Computed values

Q: What does HSE06 give for a carbon-for-nitrogen substitution paired with a silicon-for-boron substitution in h-BN (space group P6₃/mmc) (at the measured lattice, charge +1, spin 1/2, about Cs symmetry, nucleus: B with 2 N at 1.43 to 1.44 Å and 1 C at 1.51 Å, 1.51 Å from the atom with the most spin, mean of 2 alike) (remark: in a test radical the isotropic part was over 25% off the all-electron value)?
A: The A(¹¹B) principal value (smallest in magnitude) is -15.6 MHz, the intermediate-magnitude principal value of A(¹¹B) is -21.3 MHz, the ¹¹B hyperfine tensor eigenvalue of largest magnitude is -23.8 MHz and the core-polarization correction to the ¹¹B Fermi-contact hyperfine coupling is 0.06 MHz.